## Co<sub>2</sub>Ag<sub>2</sub>Cu (C2/m)
PBEsol results
magnetic moment: 0.66 μ_B/atom

## KOsOCl4 (C2/m), sheet, 2 layers
r2SCAN results
remark: doubtful
magnetic moment: 0.07 μ_B/atom

## Mn<sub>2</sub>GeBr<sub>6</sub> (C2/m)
r2SCAN+SOC results
magnetic moment: 1.11 μ_B/atom

## VAl5 (P6322), (10-10) surface, 12.6 Å film
r2SCAN+D3(BJ) results
remark: doubtful
magnetic moment: 0.16 μ_B/atom

## NaOsOCl<sub>4</sub> (C2/m), freestanding sheet, 2-layer slab
v2-sregTM results
remark: doubtful
magnetic moment: 0.07 μ_B/atom

## TaMoFe<sub>4</sub>, film, in (10-10) orientation,, thickness ≈ 8 Å, Mn substituted for the outermost Fe
PBEsol results
magnetic moment: 0.76 μ_B/atom

## CaRhCoP<sub>2</sub>(100) (I-4m2), 3.9 Å slab
optPBE-vdW results
magnetic moment: 0.00 μ_B/atom

## TiFeSi(010) (Pnma), 7.7 Å slab
r2SCAN results
magnetic moment: 0.21 μ_B/atom

## TaCrGe(10-10) (P-62m), 17.4 Å slab
PBEsol results
magnetic moment: 0.16 μ_B/atom

## MnAu2Ag (I-4m2), (100) surface, 4.0 Å film
TASK results
magnetic moment: 1.22 μ_B/atom

## Cs<sub>4</sub>CdFeF<sub>8</sub> (Cmmm)
PBE0 results
magnetic moment: 0.29 μ_B/atom

## Co3PtNi2 (I41/amd), (001) surface, 10.5 Å film
r2SCAN results
magnetic moment: 1.30 μ_B/atom

## MgNiN(110) (P4/mmm), 6.6 Å slab
r2SCAN results
remark: doubtful
magnetic moment: 0.23 μ_B/atom

## HfCrN(100) (P4/nmm), 4.6 Å slab
PBEsol results
remark: doubtful
magnetic moment: 0.41 μ_B/atom

## Fe<sub>4</sub>Pt<sub>3</sub>Ni (P4/mmm)
r2SCAN results
magnetic moment: 1.79 μ_B/atom

## LiIrF<sub>6</sub> (R-3)
PBEsol+SOC results
magnetic moment: 0.15 μ_B/atom